We ran HSE06 hybrid DFT on Ca2PtGaN [P4/mmm, No. 123] (remark: without LO-TO splitting) and found that its highest Γ-point phonon frequency is 625 1/cm. We ran TASK on Sn5GeSi2C2 [Cm] and found that its DOS near EF (about ±0.4 eV) is 0.056 states/eV per atom. We ran MACE-MPA-0 (machine-learned potential) on NaCl-type indium(II) telluride (-1.2% biaxial strain parallel to (111)) (remark: without LO-TO splitting) and found that its highest Γ-point phonon frequency is 72 1/cm. We ran r2SCAN meta-GGA on Ca6HfSe8 [Fm-3m, No. 225] and found that its formation energy per atom is -2.17 eV per atom. When Pd5Sn [C2] (on the lattice of Ag5Sn) is calculated with r2SCAN meta-GGA, the frequency of the lowest Γ-point optical mode (negative values denote imaginary frequencies) is 26.66 1/cm. We ran DFT-LDA on galena (lead monosulfide) (uniaxial strain ∥ [110]: +1.5%) and found that its frequency of the lowest Γ-point optical mode (negative values denote imaginary frequencies) is 82.92 1/cm. We ran WC on ScGa3Al2 [P-3m1] (on the lattice of YGa3Al2) and found that its DOS near EF (about ±0.2 eV) is 0.241 states/eV per atom. When AuC2N3 [Cmcm] (+1.2% biaxial strain in the (001) plane) is calculated with r²SCAN+rVV10, the mean atomic volume is 13.8 Å^3/atom. When Ru2Co2Ni [P2/m] is calculated with r2SCAN meta-GGA (remark: doubtful), the mean atomic volume is 12.1 Å^3/atom. When Pb3SnSe3S [Cm, No. 8] is calculated with r2SCAN meta-GGA, the mean atomic volume is 28.4 Å^3/atom. When Ta3S2 [I4/mmm, No. 139] is calculated with optB86b-vdW, the DOS near EF (about ±0.2 eV) is 0.455 states/eV per atom. We ran r2SCAN meta-GGA on MoCr7 [I4/mmm] (+1% biaxial strain in the (001) plane) and found that its length of lattice vector a is 4.109 angstrom, its lattice constant c is 11.46 angstrom, its calculated density is 7.898 g/cm³, its nearest-neighbor distance averaged over all atoms is 2.488 angstrom, its shortest bond length from Mo to its first coordination sphere is 2.524 angstrom and its largest Mo–ligand distance in the first coordination shell is 2.524 angstrom. When ordered Si0.5Ge0.5 [Imm2, No. 44] (pressurized to 1 GPa) is calculated with Tersoff (force field), the mean atomic volume is 22.4 Å^3/atom. We ran GW (G0W0@HSE06) on Al2STe2 [Imm2, No. 44] and found that its calculated energy gap is 3.63 eV. We ran SevenNet-0 (machine-learned potential) on CsCdAs [P4/nmm, No. 129] and found that its frequency of the lowest Γ-point optical mode (negative values denote imaginary frequencies) is 32.27 1/cm. When Lu2TaNbSe8 [P2, No. 3] is calculated with r2SCAN meta-GGA, the mean atomic volume is 24.4 Å^3/atom.